{"compound": "GdAlO3 perovskite", "space_group": "Pnma", "method": "r2SCAN", "direction-averaged coefficient of linear thermal expansion (CLTE) at 300 K [ppm/°C]": 6.6, "mean coefficient of linear thermal expansion from 300 to 1000 K [ppm/°C]": 8.3, "αL (full QHA, 300 K) [ppm/°C]": 6.8, "Grüneisen parameter γ at 300 K": 1.33, "(∂P/∂T)_V at 300 K [MPa/K]": 3.9, "relative volume increase due to zero-point motion [% of volume]": 0.81}
{"compound": "monoclinic LaAgSnTe3", "space_group": "No. 11", "method": "r²SCAN and r²SCAN+rVV10", "high-frequency relative permittivity": 12.6, "ionic dielectric constant": 16.8, "refractive index n": 3.55, "n_max − n_min": 0.187, "below-bandgap Fresnel reflectance": 0.314, "electronic part of the polarisability (αel) [Å³ per formula unit]": 35.8}